transition-state theory on optB88-vdW//r2SCAN+rVV10 predicts that the reaction Mo(MeCp)(CO)2(NO) → O* + C8H7MoNO2* (Mo(MeCp)(CO)2(NO) = dicarbonyl(methylcyclopentadienyl)(nitrosyl)molybdenum) at a full inhibitor layer of butanethiol (bound by BuSH → C4H9S* + ½ H2; 5.9 per nm²) on pristine Mo(110) (surface cell area 1.54 nm², p = 10 Pa) (remark: not checked against measurements; from a constrained structure, not a true saddle; the top may be a constrained point on the way into the layer; with estimated vibrations) has a Arrhenius activation energy of the reaction from the adsorbed state (250 °C) of 3.96 eV, a log10 of the rate constant of the reaction from the adsorbed state in s⁻¹ (250 °C) of -28.2 and a log10 of the reaction probability per collision (250 °C) of -41.5.
transition-state theory on r2SCAN+rVV10 predicts that the reaction O-H* + Ru(EtCp)(NC4H4) → O-Ru(EtCp)* + pyrrole (Ru(EtCp)(NC4H4) = (ethylcyclopentadienyl)(pyrrolyl)ruthenium) at a full inhibitor layer of bis(dimethylamino)dimethylsilane (bound by SiMe2(NMe2)2 + H* → SiC4H12N* + C2H7N; 2.1 per nm²), less one molecule per cell, on amorphous SiO2 with 4.1 OH per nm² (1.45 nm² cell, gas at 10 Pa) (remark: not checked against measurements; no saddle was found; one patch of a glass that a learned potential made; the products lie above the transition state; the reference layer relaxed to a lower form; the slab has a lower form; with estimated vibrations) has a log10 of the reaction probability per collision (250 °C) of -11.5.
DFT-r2SCAN gives an O atom (bonded to 1 In, 1 Ga and 1 Zn; to 2 In, 1 Ga and 1 Zn without the defect; 3.84 Å from the defect) at an O vacancy holding two H (charge 0; as two H on metals; the missing O was bonded to 2 Ga and 1 Zn; nearest metals Zn at 1.8 Å, Ga at 2.0 Å, Ga at 2.2 Å, In at 3.6 Å and Zn at 3.7 Å) in a-InGaZnO₄ cooled at a rate of 270 × 10¹² K/s (remark: such values missed their lab check; a learned potential made the glass; includes a lasting rearrangement of the glass; the sign means little, as η is near 1) a quadrupole coupling C_Q of ¹⁷O of -2.65 MHz and a field-gradient asymmetry η of 0.92.
r2SCAN+rVV10 gives the CO adsorption complex on clean Ir(111) (molecular adsorption, coverage 0.98 nm⁻²) a net Bader charge on the adsorbate of -0.11 e and a work function change on adsorption of 0.06 eV.
CCSD(T) with measured sublimation enthalpies gives the reaction Ru(CH2CHCH2)2(cod)(g) + 28 N2O(g) → Ru(s) + 14 CO2(g) + 11 H2(g) + 28 N2(g) (cod: 1,5-cyclooctadiene) a reaction enthalpy at 298 K of -83.94 eV.
r2SCAN+rVV10 predicts that MoO2Cl2 adsorbed on a full inhibitor layer of trimethoxy(propyl)silane (bound by Si(nPr)(OMe)3 + H* → SiC5H13O2* + CH4O; 1.6 per nm²), less one molecule per cell, on a-Ta₂O₅ (4.7 OH/nm²) (1.27 nm² surface unit cell) (remark: not checked against measurements; one patch of a glass that a learned potential made; the slab has a lower form) has a molecular adsorption energy (negative if bound) of -1.18 eV.
DFT-r2SCAN gives cubic Rh (metallic rhodium) in Fm3̄m, #225 (fully relaxed (110)[001] shear deformation) (remark: run without spin, though a magnetic state lies lower at the highest stress) a strain energy (at 1.4% shear strain) of 1.7 meV/atom, a strain energy (at 3.5% shear strain) of 10.3 meV/atom, a strain energy (at 7% shear strain) of 40.9 meV/atom and a strain energy (at 10.5% shear strain) of 90.0 meV/atom.
ωB97M-V/C-PCM//B3LYP-D4 gives the aqueous reaction SiF₃-NHSiH₃ + HF + H₃PO₄ (Si–N cleavage, silicon nitride cluster model) (with 3 extra water molecules treated explicitly, 1 mol L⁻¹ preassembled etchant, via an associative pathway) (remark: this method missed its lab check; the change with temperature is unreliable; rough, as its top isn't a saddle; ωB97M-V's Si-N barriers are far below those from measured etch rates) a log10 of the Eyring rate per bond in s⁻¹ (80 °C, 1 mol/L of preassociated etchant) of 4.2 and a log10 of the Eyring rate per bond in s⁻¹ (160 °C, 1 mol/L of preassociated etchant) of 4.1.
r2SCAN-D4//ωB97X-D3(BJ) gives gaseous LaCp⁻ (doublet, anion of: (cyclopentadienyl)lanthanum) an electronic energy of the quartet relative to the doublet of 0.30 eV.
scalar-relativistic Hartree-Fock predicts that an isolated pair of neutral K and Mn atoms (lowest electronic state found, relative to the separate atoms) (remark: not checked against measurements) has an interaction energy (0.5 Å apart) of 934.3 eV, an interaction energy (0.6 Å apart) of 541.5 eV, an interaction energy (0.7 Å apart) of 303.9 eV, an interaction energy (0.8 Å apart) of 181.0 eV, an interaction energy (0.9 Å apart) of 118.8 eV and an interaction energy (1 Å apart) of 80.96 eV.
dielectric-dependent range-separated hybrid r2SCAN predicts that O_Se in free-standing monolayer Janus 2H-WSSe has a most stable charge with Fermi level in mid gap of 0.00 e and an only stable charge of 0.00 e.
PBEsol ΔSCF on r2SCAN geometries predicts that Se on O's site in monoclinic HfO2 in P21/c (charge +2, on the O site with 3 Hf at 2.04 to 2.14 Å, atom: Se with 2 O at 1.92 to 2.34 Å and 8 Hf at 2.53 to 3.47 Å, part of the defect) (remark: such values missed their lab check, which had only other elements) has a core-level Se 3d binding-energy shift (relative to Se on O's site at charge 0) of 2.44 eV.
LDA on r2SCAN+rVV10 geometries gives a tetragonal PbTiO₃(001) film (space group P4mm) between two short-circuited RuO₂-terminated SrRuO₃(001) electrodes (t_FE = 9 cation layers, PbO-terminated, cubic perovskite SrRuO₃ strained to the FE lattice, sharp interfaces, single domain) (remark: the same calculation in HSE06 missed its lab check; the film is so thin that its interfaces distort its middle; a band edge may be pinned at the Fermi level) an electron barrier (interface that the polarization points away from) of 0.62 eV, an electron barrier (interface that the polarization points toward) of 0.07 eV, a hole barrier (interface that the polarization points away from) of 0.85 eV and a hole barrier (interface that the polarization points toward) of 1.41 eV.
transition-state theory on HSE06-D3(BJ)//r2SCAN+rVV10 gives the reaction Si-H* + aniline → Si-NHPh* + H2 on silicon (100)-(2×1) surface in which every dimer carries one NH₂ group and one hydrogen atom (NH₂ always on the same side of the row) (surface cell area 1.18 nm², p = 10 Pa) (remark: r2SCAN+rVV10 missed its lab check on sticking probabilities; with estimated vibrations) a log10 of the rate constant of the reaction from the adsorbed state in s⁻¹ (250 °C) of -6.6.
optB88-vdW//r2SCAN+rVV10 gives the reaction O-H* + SiH3Me → O-SiH2Me* + H2 (SiH3Me = methylsilane) on a-Al₂O₃ (7.2 OH/nm²) (1.11 nm² surface unit cell) (remark: r2SCAN+rVV10 missed its lab check on barriers; a higher saddle may lie on the way; one patch of a glass that a learned potential made; other bonds change too; the slab has a lower form) a transition-state energy (relative to the separated reactants) of 0.27 eV.
ωB97M-V//ωB97X-D3(BJ) predicts that gaseous Mn(MeCp) (name: (methylcyclopentadienyl)manganese) has a change in the cation's energy on relaxing from the neutral's geometry of -0.21 eV and a change in the anion's energy on relaxing from the neutral's geometry of -0.12 eV.
ωB97X-D3(BJ) gives gaseous TiF4(OMe2)⁺ (doublet, in loosely held pieces, cation of: (dimethyl ether)tetrafluorotitanium) a shortest Ti-F distance of 1.726 Å and a Ti-O distance of 4.203 Å.
DFT-r2SCAN predicts that an In atom (neighbours O at 2.10, 2.11, 2.12, 2.15 and 2.22 Å; nearest metal In at 3.16 Å; 2.55 Å from the defect) at an O vacancy (charge +1; the missing O was bonded to 4 In; nearest metals In at 2.0 Å, In at 2.3 Å, In at 2.6 Å, In at 3.4 Å and In at 3.9 Å) in amorphous indium-gallium oxide (3:1 In:Ga) (remark: not checked against measurements; a learned potential made the glass; it may ionize in a larger cell; this method's Ga and In couplings were 30 to 70% too small in two measured radicals; the isotropic part lacks core polarization; this form is never the stable one in HSE06) has an isotropic ¹¹⁵In hyperfine coupling of 237 MHz, a principal ¹¹⁵In hyperfine value (smallest in size) of 226 MHz, a principal ¹¹⁵In hyperfine value (middle in size) of 226 MHz and a principal ¹¹⁵In hyperfine value (largest in size) of 258 MHz.